DFT results

Crystal  System  Method  Remark  Bader charge of the reacting Ru atom at the transition state [e]  Bader charge of the reacting C atom at the transition state [e]  Bader charge of the reacting H atom at the transition state [e]
bare Ru(10-10) surface  reaction Hf(NMe2)4 → C8H23HfN4* + H* (by C-H scission; Hf(NMe2)4 = tetrakis(dimethylamido)hafnium) at a full inhibitor layer of (dimethylamino)trimethylsilane (bound by SiMe3(NMe2) → SiC5H14N* + ½ H2; 2.2 per nm²), less one molecule per cell,, in-plane cell area 0.92 nm²  r2SCAN+rVV10  r2SCAN+rVV10's magnetism here may be an artefact  0.04  0.24  -0.05